crystal  case  theory  remark  result
solid Ta(C2H6Te)Cl5 (C2H6Te has SMILES C[Te]C)  molecular crystal, space group Cmc21, 2 formula units per primitive cell  rev-vdW-DF2  this method missed its lab check on differences between like compounds; melting and decomposition are ignored; this method overstates metal-organics' vapor pressures, on average over tenfold; this functional's sublimation energies depend on the pseudopotentials  log10 of the vapor pressure in Pa (25 °C) -2.3; log10 of the vapor pressure in Pa (75 °C) 0.3; log10 of the vapor pressure in Pa (125 °C) 2.2; log10 of the vapor pressure in Pa (175 °C) 3.7; sublimation temperature at a vapor pressure of 1 Torr 396 K
solid In(C7H13N2)(Me)2 (C7H13N2 has SMILES CN=C(C)C=C(C)[N-]C)  molecular crystal, space group P21212, hypothetical packing copied from the Al analogue  r²SCAN-D4//rev-vdW-DF2  the same calculation in rev-vdW-DF2 missed its lab check on differences between like compounds; melting and decomposition are ignored; this method overstates metal-organics' vapor pressures, on average over tenfold; the real compound may be bridged, and far less volatile; a very soft mode may overstate the entropy and pressure  log10 of the vapor pressure in Pa (25 °C) 1.0; log10 of the vapor pressure in Pa (75 °C) 3.2; log10 of the vapor pressure in Pa (125 °C) 4.8; sublimation temperature at a vapor pressure of 1 Torr 322 K
solid C12H28O4Si (SMILES CC(C)O[Si](OC(C)C)(OC(C)C)OC(C)C)  molecular crystal, space group I41/a, Z = 2 in the primitive cell  PBE0-D4//rev-vdW-DF2  the same calculation in rev-vdW-DF2 missed its lab check on differences between like compounds; melting and decomposition are ignored  log10 of the vapor pressure in Pa (0 °C) 2.5; log10 of the vapor pressure in Pa (25 °C) 3.8; log10 of the vapor pressure in Pa (50 °C) 5.0; log10 of the vapor pressure in Pa (100 °C) 6.9; sublimation temperature at a vapor pressure of 1 Torr 268 K
W2(O2CCF3)4(s)  molecules joined by long bonds, space group P-1, 1 formula unit per primitive cell, hypothetical packing copied from the Mo analogue  r²SCAN-D4//rev-vdW-DF2  the same calculation in rev-vdW-DF2 missed its lab check on differences between like compounds; melting and decomposition are ignored; this method overstates metal-organics' vapor pressures, on average over tenfold; a very soft mode may overstate the entropy and pressure  log10 of the vapor pressure in Pa (25 °C) -5.3; log10 of the vapor pressure in Pa (50 °C) -3.5; log10 of the vapor pressure in Pa (100 °C) -0.5; log10 of the vapor pressure in Pa (150 °C) 1.8; sublimation temperature at a vapor pressure of 1 Torr 431 K